First-principles data

Formula, Space group, Case, Functional, Remark, Result
Mg3Cu6AlGa2, C2/m, -, PET-OMAD-S (machine-learned potential), -, formation energy -0.1 eV per atom
MgCo4Te2Se3, P1, -, PBEsol, -, density of states within about 0.2 eV of the Fermi level 0.810 states/eV per atom; spin polarisation near the Fermi level 2.30 %; largest spin moment on one atom 0.525 μB
Sr5Al, R32, on the lattice of Sr5Mg, PBEsol, -, "Drude plasma energy (mean over directions) 1.835 eV; Drude plasma energy (in the basal plane) 1.688 eV; Drude plasma energy (along c) 2.099 eV; resistivity times mean free path, ρλ (mean over directions) 30.22 10⁻¹⁶ Ω m²; resistivity times mean free path, ρλ (in the basal plane) 37.05 10⁻¹⁶ Ω m²; resistivity times mean free path, ρλ (along c) 22.08 10⁻¹⁶ Ω m²"
CuPtB2, I-4m2, P = 4.5 GPa, HISS+SOC, -, computed band gap 0.0 eV
Zr4CN3, Amm2, -, SevenNet-l3i5 (machine-learned potential), -, formation energy -1.1 eV per atom
Ti6In2CN, Fm-3m, -, LDA, -, density of states within about 0.4 eV of the Fermi level 0.855 states/eV per atom
MgCd2SeTe2, P3m1, -, r2SCAN, -, computed smallest direct gap 1.454 eV
CsKPdGe2, P-6m2, "(10-10)-plane biaxial strain: +2%, cell clamped out of plane", HSE06, -, "computed smallest direct gap 0.913 eV; energy relative to the unstrained cell 8.122 meV/atom; mean in-plane stress, positive in tension 1.407 GPa"
LiBTiO4, I-4, -, PBEsol, -, electron effective mass 3.37 electron masses
SrBi2HfO6, R3, P = 4 GPa, evGW@r2SCAN, -, computed smallest direct gap 4.442 eV
Ag2CoSnS4, I-42m, -, vdW-DF, -, magnetic moment 0.0 μB per atom
Mg2Si2P3Sb, C2, -, PBEsol, -, electron effective mass 0.30 electron masses
CuAl2Se4, I-42m, -, AM05, -, density of states within about 0.2 eV of the Fermi level 0.538 states/eV per atom
Mn2FeNi, Pmm2, at 4 GPa, SG4, -, computed band gap 0.0 eV
zinc-blende cobalt mononitride, -, P = 9 GPa, vdW-DF, without LO-TO splitting, highest zone-center phonon 609 cm⁻¹
InAl3P2Sb2, R3m, -, PBEsol, -, volume 26 Å³ per atom